Mn4FePtPd4 in P4mm by HSE06 (remark: not the ground state) => density of states within about 0.2 eV of the Fermi level 0.289 states/eV per atom, spin polarisation near the Fermi level -19.14 %, largest spin moment on one atom 4.481 μB
PbMg2Se2Te in #71 by GLLB-SC => mean electron effective mass 0.36 m_e
Cr2FePt9 in #123 by PET-OMat-S (machine-learned potential) => bulk modulus 183 GPa
Rb3KIn4As4H4 in R3m by PET-OMAD-S (machine-learned potential) => formation energy -0.32 eV/atom
bismuth trifluoride in #194, at 2.5 GPa by PBEsol+D3(BJ) => calculated smallest direct gap 5.324 eV
Sr3Zn in #123 by vdW-DF2 => volume 42.9 Å³/atom
wadsleyite (magnesium orthosilicate), (001) biaxial strain, ε = +3.6% by PBEsol => energy relative to the unstrained cell 23.78 meV/atom, mean in-plane stress, positive in tension 10.46 GPa
CsKZn2P2 in #164 by PBEsol+D3 => formation energy -0.44 eV/atom
Sn2PtS3Se3 in #156, (0001)-plane biaxial strain: +1.6%, cell clamped out of plane by SCAN0 => calculated band gap 1.75 eV
UCuSb in #194 by r2SCAN (remark: doubtful: the cell is unstable against strain in DFT) => elastic constant C11 93.85 GPa, elastic constant C12 122.9 GPa, elastic constant C13 59.67 GPa, elastic constant C33 120.3 GPa, elastic constant C44 74.39 GPa
Co7Pd2 in #162 by PET-OMat-S (machine-learned potential) (remark: without LO-TO splitting) => highest zone-center phonon frequency 270 cm-1
Mg2Zn3O5 in #44 by MACE-MPA-0 (machine-learned potential) => bulk modulus 123 GPa
Co3Ni2AgSb6 in #148 by OFR2 => density of states within about 0.4 eV of the Fermi level 0.643 states/eV per atom
sodium hexafluorotantalate in #132 by HSE06 (remark: doubtful) => mean electron effective mass 6.39 m_e
HfTiN2O in #107 by LDA => calculated smallest direct gap 1.360 eV
Fe2CoPd3Ni2 in #160 by PBEsol => volume 12.4 Å³/atom